{"formula": "Ca2Sn2AsP", "sg": "P4mm", "xc": "BEEF-vdW", "remark": "doubtful: it includes the strain energy of another functional's geometry", "formation energy [eV/atom]": -0.73}
{"formula": "Pd5Se4 (010) surface", "sg": "P2_1/c", "case": "4.6 Å film", "xc": "HISS", "theoretical bandgap [eV]": 0.00}
{"formula": "Au3Ag2Bi3", "sg": "P6_3/mcm", "case": "Cd_Ag, 1 in 8", "xc": "HSE06 hybrid DFT", "substitutional energy [eV]": -0.16}
{"formula": "Ba2InSbSe5", "sg": "P2_1", "case": "S_Se (next to 1 In and 2 Sb), 1 in 20", "xc": "BEEF-vdW", "remark": "doubtful: it includes the strain energy of another functional's geometry", "substitutional energy [eV]": -0.19}
{"formula": "TaNi3", "sg": "P6_3/mmc", "case": "vanadium substituting for Ta, 1 in 6", "xc": "GAM", "mean density of states in a window of roughly ±0.4 eV centred on E_F [states/eV per atom]": 0.723}
{"formula": "ScCuIn", "sg": "P31m", "case": "neutral In_Sc, 27-atom cell", "xc": "HSE06 hybrid DFT", "mean density of states in a window of roughly ±0.4 eV centred on E_F [states/eV per atom]": 0.327}
{"formula": "TaP", "sg": "I41md", "case": "Zr substituting for Ta, 1 in 18", "xc": "GGA-PBEsol", "substitutional energy [eV]": -0.44}
{"formula": "Zr3Co2Cu", "sg": "P4/mmm", "xc": "GGA-PBEsol", "remark": "without LO-TO splitting", "ω_max(Γ) [cm⁻¹]": 212}
{"formula": "Co3CuS8", "sg": "R-3", "case": "Ni_Co, 1 in 6", "xc": "GGA-PBEsol", "lattice parameter a [Å]": 7.766, "lattice parameter c [Å]": 9.465, "average distance from the impurity site to the 6 nearest atoms [Å]": 2.312, "per-atom volume change ΔV/V_0 [%]": 1.140}
{"formula": "Ga2Al2PAs3", "sg": "Amm2", "case": "In_Al (next to 2 As and 2 P), 1 in 8", "xc": "r2SCAN meta-GGA", "lattice parameter a [Å]": 3.996, "cell length b [Å]": 7.983, "lattice parameter c [Å]": 11.29, "average distance from the impurity site to the 4 nearest atoms [Å]": 2.575, "per-atom volume change ΔV/V_0 [%]": 1.389}
{"formula": "SrS2O6 (strontium dithionate)", "sg": "R3", "case": "sheet, 3 layers", "xc": "r2SCAN+D3(BJ)", "remark": "doubtful", "EA [eV]": 2.09}
{"formula": "W2Mo2Co", "sg": "Cm", "case": "(010) surface, 6.3 Å film", "xc": "r2SCAN meta-GGA", "net magnetization [μ_B/atom]": 0.32}
{"formula": "Cu3AuAg6", "sg": "C2", "xc": "r2SCAN meta-GGA", "formation energy [eV/atom]": 0.07}
{"formula": "In5Ga2P3As4", "sg": "Cm", "case": "neutral V_In (site 3 of 5), 42-atom cell, from the pure elements", "xc": "r2SCAN+D3(BJ)-ATM", "remark": "doubtful: it includes the strain energy of another functional's geometry", "formation energy E_f [eV]": 4.38}
{"formula": "Hf2S3Se", "case": "neutral V_S (site 3 of 6) in a sheet, 36-atom cell", "xc": "r2SCAN+rVV10", "theoretical largest gap near E_F [eV]": 1.615, "theoretical HOMO-LUMO gap [eV]": 0.000}
{"formula": "TiTaMn", "case": "(110) film, about 11 Å thick", "xc": "HSE06 hybrid DFT", "theoretical bandgap [eV]": 0.00}
{"formula": "Ca4GeSe5", "sg": "I4", "xc": "r2SCAN meta-GGA", "lattice parameter a [Å]": 9.331, "lattice parameter c [Å]": 5.915}
{"formula": "WNi3Zn2 (110) surface", "sg": "P4/mmm", "case": "11.3 Å film", "xc": "r2SCAN+rVV10", "WF [eV]": 4.67}
{"formula": "ScIn4GaN6", "sg": "P3", "case": "Ge substituting for In (site 1 of 2), 1 in 12", "xc": "DFT-LDA", "remark": "doubtful: it includes the strain energy of another functional's geometry", "substitutional energy [eV]": -0.38}
{"formula": "Lu2TiO5 (001) surface", "sg": "Cmcm", "case": "5.1 Å film", "xc": "vdW-DF", "EA [eV]": 1.65}
{"formula": "Ba2AuO2Br (11-20) surface", "sg": "R-3m", "case": "4.3 Å film", "xc": "r2SCAN+D4", "EA [eV]": 0.90}
{"formula": "NbIr8", "sg": "I4/mmm", "xc": "GGA-PBEsol", "mean density of states in a window of roughly ±0.4 eV centred on E_F [states/eV per atom]": 0.896}
{"formula": "TaIr2 (001) surface", "sg": "I4_1/amd", "case": "12.0 Å film", "xc": "vdW-DF-cx", "mean density of states in a window of roughly ±0.2 eV centred on E_F [states/eV per atom]": 0.648}
{"formula": "CoCrP2 (010) surface", "sg": "P2_1/m", "case": "10.7 Å film", "xc": "MS-B86bl", "net magnetization [μ_B/atom]": 0.35}